Computed values

Calculations on S substituting for F in SrY2F8 in P4/mmm (1 in 24) with PBEsol yield a total magnetization of the cell of 1 μB and a largest local spin magnetic moment μ_spin of 0.745 μB.

With PBEsol, we obtain for Se-site Bi (Bi_{Se}) (4-fold site) in Sr₂SnSe₄ in Ama2, #40 (1 in every 16 substituted) a total magnetization of the cell of 1 μB and a largest local spin magnetic moment μ_spin of 0.262 μB.

With TASK, we obtain for a neutral Cs vacancy (V_{Cs}) in CsRbCa₂Bi₂ in P4mm, #99 (cell size N_atoms = 24) (remark: doubtful: the moment doesn't fit the electron count, so bands are partly filled on this k-mesh) a total magnetization of the cell of 0.501 μB and a largest local spin magnetic moment μ_spin of 0.049 μB.

Calculations on a neutral Sr vacancy (V_{Sr}) (next to 2 S and 4 Se) in ordered SrS₀.₂₅Se₀.₇₅ in P2/c, #13 (cell size N_atoms = 32) with r2SCAN (remark: doubtful: the moment doesn't fit the electron count, so bands are partly filled on this k-mesh) yield a total magnetization of the cell of 1.666 μB and a largest local spin magnetic moment μ_spin of 0.280 μB.

Calculations on N-site Si (Si_{N}) (next to 2 Ga and 2 In) in In₂Ga₂AlN₅ in Cm, #8 (1 in every 25 substituted) with PBEsol yield a total magnetization of the cell of 1 μB and a largest local spin magnetic moment μ_spin of 0.183 μB.

Calculations on P-site S (S_{P}) (site 2 of 5) in In₆AlP₅Sb₂ in R3m, #160 (20% S-doped) with HSE06 (remark: doubtful: the k-mesh, or the interpolation on it, may be too coarse) yield a total magnetization of the cell of 0.465 μB and a largest local spin magnetic moment μ_spin of 0.105 μB.

Calculations on Cr-site Sc (Sc_{Cr}) in hexagonal CrSi₂ (1 in every 9 substituted) with PBEsol (remark: doubtful: the moment doesn't fit the electron count, so bands are partly filled on this k-mesh) yield a total magnetization of the cell of 0.839 μB and a largest local spin magnetic moment μ_spin of 0.166 μB.

Calculations on Zn-site Ni (Ni_{Zn}) in cubic ZnSe (25% Ni-doped) with r2SCANh yield a total magnetization of the cell of 2 μB.

With r2SCAN, we obtain for Al-site Cd (Cd_{Al}) (site 6 of 7) in InAl₇P₂As₆ in Pm, #6 (1 in every 14 substituted) (remark: doubtful: the moment doesn't fit the electron count, so bands are partly filled on this k-mesh) a total magnetization of the cell of 0.774 μB and a largest local spin magnetic moment μ_spin of 0.130 μB.

Calculations on O-site Cl (Cl_{O}) (4-fold site) in CaCuPtO₄ in Imma, #74 (1 in every 16 substituted) with r2SCAN (remark: doubtful) yield a total magnetization of the cell of 3 μB.

Calculations on a neutral P vacancy (Vac_{P}) in VPO₄F in P1̄, #2 (cell size N_atoms = 28) with r2SCAN yield a total magnetization of the cell of 1 μB and a largest local spin magnetic moment μ_spin of 0.414 μB.

With r2SCAN+D3(BJ)-ATM, we obtain for Ta-site Zr (Zr_{Ta}) in Ca₂Ta₂O₇ in C2/m, #12 (1 in every 6 substituted) a total magnetization of the cell of 1 μB and a largest local spin magnetic moment μ_spin of 0.400 μB.

Calculations on In-site Ru (Ru_{In}) (site 4 of 4) in In₆P₅As in Pmm2, #25 (1 in every 12 substituted) with r2SCAN (remark: doubtful: the moment doesn't fit the electron count, so bands are partly filled on this k-mesh) yield a total magnetization of the cell of 0.889 μB and a largest local spin magnetic moment μ_spin of 0.425 μB.

With PBEsol, we obtain for a neutral Te-on-Sn antisite defect (Te_{Sn}) (6-fold site) in SrSn₂Te₃ in Pmc2₁, #26 (cell size N_atoms = 24) (remark: doubtful) a total magnetization of the cell of 0.346 μB and a largest local spin magnetic moment μ_spin of 0.083 μB.

Calculations on a neutral N vacancy (V_{N}) (site 2 of 3) in InAl₂N₃ in Cc, #9 (cell size N_atoms = 36) with PBEsol yield a total magnetization of the cell of 0.926 μB and a largest local spin magnetic moment μ_spin of 0.036 μB.

With LDA+U, we obtain for Sn-site Mn (Mn_{Sn}) in alpha-PbO2-type SnO₂ (12.5% Mn-doped) a total magnetization of the cell of 3 μB and a largest local spin magnetic moment μ_spin of 2.983 μB.